SG4 gives a neutral Au-on-Zn antisite defect (Au_Zn) in AuY2Zn [Fm-3m, no. 225] (periodic cell with 32 atoms) a density of states within about 0.4 eV of the Fermi energy of 0.750 states/eV per atom. HSE gives As-site Sn (Sn_As) (site 6 of 6) in ordered In0.5Ga0.5P0.25As0.75 [Pm, no. 6] (1 out of 12) (remark: doubtful: it includes the strain energy of another functional's geometry) a substitution energy E_sub of 1.76 eV. GGA-PBEsol gives a neutral Ti self-interstitial (Ti_i) in Si6Ti9V [P312, no. 149] (periodic cell with 32 atoms) a density of states within about 0.4 eV of the Fermi energy of 0.714 states/eV per atom. DFT-LDA predicts that a neutral In monovacancy (V_In) (next to 1 In, 2 S and 1 Se) in ordered In0.75Ga0.25Se0.25S0.75 [Pm, no. 6] (periodic cell with 32 atoms) has a total spin magnetic moment of the cell of 0.994 μ_B and a maximum site-projected spin moment of 0.325 μ_B. HISS gives the (11-20) surface of AgMnSe2 [R3m] (7.3 Å film) (remark: not the ground state) a maximum site-projected spin moment of 4.287 μ_B. vdW-DF2 predicts that Rh-site Ir (Ir_Rh) (9-fold site) in RhSnZr [P-62c, no. 190] (1 out of 12) (remark: doubtful: it includes the strain energy of another functional's geometry) has a substitution energy E_sub of 0.10 eV. GGA-PBEsol gives a neutral Al self-interstitial (Al_i) in ordered In0.8Al0.2P0.8Sb0.2 [Imm2, no. 44] (periodic cell with 30 atoms) a theoretical occupied-unoccupied gap of 0.000 eV. r²SCAN predicts that B-site Ga (Ga_B) in BMg3N3 [P4/mmm, no. 123] (1 out of 8) has a substitution energy E_sub of 3.39 eV. MEAM (force field) predicts that the (10-11) Co2Ni3 surface [R-3m, no. 166] (d_slab = 8.4 Å) has a surface energy σ of 1.97 J/m². r²SCAN gives Ag2SrTe2 [P-3m1, no. 164] a cell volume per atom of 29.5 Å³/atom. r²SCAN gives Cu2Sn3 [P63/mmc] a cell volume per atom of 20.6 Å³/atom. GGA-PBEsol gives Ni substituting for Co in Zr5CoPb3 [P63/mcm] (1 in 4) a density of states within about 0.4 eV of the Fermi energy of 0.885 states/eV per atom. PET-OMat-S (machine-learned potential) predicts that the (10-10) Co3FePd2 surface [P-3m1, no. 164] (d_slab = 9.0 Å) has a surface energy σ of 1.75 J/m². BEEF-vdW predicts that Fe substituting for Ga in B2 CoGa [Pm-3m] (1 in 16) has a density of states within about 0.4 eV of the Fermi energy of 0.566 states/eV per atom, a spin polarisation in the vicinity of the Fermi level of 12.29 %, a total spin magnetic moment of the cell of 7.492 μ_B and a maximum site-projected spin moment of 2.832 μ_B. rev-vdW-DF2 gives the (001) surface of TaNb2 [I4/mmm] (19.7 Å film) a density of states within about 0.2 eV of the Fermi energy of 1.297 states/eV per atom. HSE06+D3(BJ) gives Ga-site Ge (Ge_Ga) (site 1 of 8) in ordered GaTe0.125Se0.625S0.25 [Pm, no. 6] (1 out of 32) a theoretical maximum gap around the Fermi energy of 1.347 eV and a theoretical occupied-unoccupied gap of 0.000 eV. r²SCAN+rVV10 predicts that Hf substituting for V in VZn7 [Fm-3m] (1 in 4) has a density of states within about 0.4 eV of the Fermi energy of 0.388 states/eV per atom. r²SCAN+D3(BJ)-ATM gives AlAu3Ga2Ti3Zn3 [P-1, no. 2] a density of states within about 0.4 eV of the Fermi energy of 0.541 states/eV per atom and an excess enthalpy over a mechanical mixture of Pmmm TiAuZnGa and Pmmm TiAuZnAl of 0.208 meV/atom. rVV10 gives Cd2NO7Sn4Zn2 [P1, no. 1] (two solute atoms near each other) (remark: doubtful: the reference from which the result counts may be unsound) a binding energy E_b of the defect pair (negative for attraction) of 0.094 eV. HSEsol predicts that the (11-20) Ga4HgSb4Te surface [R3m, no. 160] (d_slab = 8.7 Å) has an ionization potential (IP) of 5.06 eV. GGA-PBEsol gives the (010) surface of InAl2AsSb2 [Imm2] (12.9 Å film) a theoretical direct gap E_g,dir of 1.073 eV. r²SCAN+rVV10 predicts that the (11-20) B4CaV surface [P6/mmm, no. 191] (d_slab = 9.1 Å) has a density of states within about 0.2 eV of the Fermi energy of 0.328 states/eV per atom. HSE predicts that the (110) surface of MgSO4 [I41/amd] (11.6 Å film) has a theoretical electronic band gap of 7.17 eV. PET-MAD-S 1.6 (machine-learned potential) predicts that AlBaGa4Zn2 [Immm, no. 71] has a cell volume per atom of 20.1 Å³/atom. GGA-PBEsol predicts that Co substituting for Fe (site 1 of 4) in Fe7PtNi6 [P4/mmm] (7.14% Co) has an a-axis lattice constant of 2.523 angstrom, a unit cell dimension c of 24.63 angstrom, an average of the 12 shortest interatomic distances from the doping site of 2.545 angstrom and a per-atom volume change ΔV/V_0 of -0.230 %. r²SCAN gives Ge4VW [C2/m, no. 12] an enthalpy of formation of 0.00 eV per atom. DFT-LDA predicts that Zr6ZnSb2 [P-62m] (remark: doubtful: it includes the strain energy of another functional's geometry) has an enthalpy of formation of -0.56 eV per atom. HSE gives W-site Mo (Mo_W) in F5SrW [C2/c, no. 15] (1 out of 4) (remark: doubtful: a hybrid seldom loses a moment, so this one has probably kept a false state from its start) a theoretical maximum gap around the Fermi energy of 3.034 eV, a theoretical occupied-unoccupied gap of 3.034 eV, a total spin magnetic moment of the cell of 0.000 μ_B and a maximum site-projected spin moment of 2.607 μ_B. HSE gives the (10-11) surface of hexagonal ZrO [P-62m] (5.2 Å film) (remark: doubtful: it includes the strain energy of another functional's geometry) a surface energy σ of 1.65 J/m². r²SCAN+D3(BJ) predicts that O8P2Zn3 [P-1, no. 2] has an enthalpy of formation of -2.14 eV per atom. As measured, O8P2Zn3 (phase not stated) has a formation enthalpy of -2892 kJ/mol, or -2.306 eV/atom (298 K). r²SCAN+SOC gives AuBaMgZn [R3m, no. 160] a density of states within about 0.4 eV of the Fermi energy of 0.552 states/eV per atom. r²SCAN gives the (110) surface of Cu2HgGeS2Se2 [Fmm2] (5.6 Å film) a mean nearest-neighbor separation of 2.246 angstrom, a z_max − z_min of the slab's atomic positions of 6.714 angstrom and a shortest interatomic distance d_min of 2.106 angstrom.